Crystal  Space group  System  Functional  Remark  ⁹¹Zr isotropic hyperfine coupling constant [MHz]
monoclinic zirconium oxide  -  substitutional Pd impurity at the Zr site (PdZr), charge -1, spin 1/2, about C1 symmetry, nucleus: Zr with 7 O at 2.00 to 2.32 Å, 3.94 Å from the atom with the most spin  PBEsol on HSE06 geometries  hardly checked against measurements for such a metal; the isotropic part is numerically unsure by about 3 MHz; the isotropic part lacks core polarization  -5.04
HfZrO4  Pc  La on Hf's site next to W on Hf's site, polar orthorhombic phase, Hf and Zr in alternate (001) planes, charge -2, spin 3/2, about C1 symmetry, nucleus: Zr with 7 O at 2.08 to 2.22 Å, 3.43 Å from the atom with the most spin  hybrid DFT (HSE06)  hardly checked against measurements for such a metal; the isotropic part is numerically unsure by about 3 MHz; the isotropic part lacks core polarization  -6.66